Simulation summary

Formula & System & Theory & Remark & Result \\
\hline
methylated a-SiO2 slab modeling SiOCH, bearing 2.8 Si-CH3 groups and 1.4 OH groups per nm² & acetone adsorbed, supercell area of 1.45 nm² & r2SCAN+rVV10 & one patch of a glass that a learned potential made; the slab may have a lower form & change in the cell's dipole moment on adsorption (positive if its positive end points outward) 0.10 e Å; zero-point correction to the adsorption energy 0.06 eV; harmonic entropy of adsorption (250 °C, 1 bar) -164 J/(mol K) \\
clean Mo(110) & (dimethylamino)trimethylsilane adsorbed, supercell area of 1.12 nm² & r2SCAN+rVV10 & - & change in the cell's dipole moment on adsorption (positive if its positive end points outward) 0.87 e Å; change in work function on adsorption -1.43 eV; zero-point correction to the adsorption energy -0.02 eV; harmonic entropy of adsorption (250 °C, 1 bar) -201 J/(mol K) \\
clean Cu(111) & H2O adsorbed on a full inhibitor layer of acetylacetone (enol) (bound by Hacac → C5H7O2* + ½ H2; 2.7 per nm²), supercell area of 1.48 nm² & r2SCAN+rVV10 & includes a rearrangement of the surface & change in the cell's dipole moment on adsorption (positive if its positive end points outward) -0.04 e Å; change in work function on adsorption 0.04 eV; zero-point correction to the adsorption energy 0.12 eV; harmonic entropy of adsorption (250 °C, 1 bar) -162 J/(mol K) \\
a-Si3N4 with 4.3 NH2/nm² and 4.3 NH/nm² & (tert-butyl)(dimethylamino)dimethylsilane adsorbed, supercell area of 1.16 nm² & r2SCAN+rVV10 & one patch of a glass that a learned potential made; the slab has a lower form & change in the cell's dipole moment on adsorption (positive if its positive end points outward) 0.07 e Å; zero-point correction to the adsorption energy 0.05 eV; harmonic entropy of adsorption (250 °C, 1 bar) -199 J/(mol K) \\
wurtzite CoO(0001) with 5.7 bridging OH per nm² (a model of native cobalt oxide) & tetrakis(dimethylamido)molybdenum adsorbed, supercell area of 1.40 nm² & r2SCAN+rVV10 & an electron probably moves on adsorption; includes a rearrangement of the surface & change in the cell's dipole moment on adsorption (positive if its positive end points outward) 0.58 e Å; zero-point correction to the adsorption energy 0.10 eV; harmonic entropy of adsorption (250 °C, 1 bar) -249 J/(mol K) \\
dimerized Si(100)-(2×1) surface saturated with one H atom per dimer atom & (benzene)(1,3-cyclohexadiene)ruthenium adsorbed, supercell area of 1.18 nm² & r2SCAN+rVV10 & - & change in the cell's dipole moment on adsorption (positive if its positive end points outward) 0.13 e Å; zero-point correction to the adsorption energy 0.01 eV; harmonic entropy of adsorption (250 °C, 1 bar) -179 J/(mol K) \\
clean W(110) & 3-hexyne adsorbed, supercell area of 1.13 nm² & r2SCAN+rVV10 & - & change in the cell's dipole moment on adsorption (positive if its positive end points outward) 0.56 e Å; change in work function on adsorption -0.91 eV; zero-point correction to the adsorption energy -0.02 eV; harmonic entropy of adsorption (250 °C, 1 bar) -208 J/(mol K) \\
AlN(0001) with 75% of the surface Al atoms bearing NH2 and 25% bearing NH3 & tricarbonyl(1,3-cyclohexadiene)ruthenium adsorbed, supercell area of 1.00 nm² & r2SCAN+rVV10 & the polar slab has an unscreened field & change in the cell's dipole moment on adsorption (positive if its positive end points outward) -0.19 e Å; zero-point correction to the adsorption energy 0.01 eV; harmonic entropy of adsorption (250 °C, 1 bar) -188 J/(mol K) \\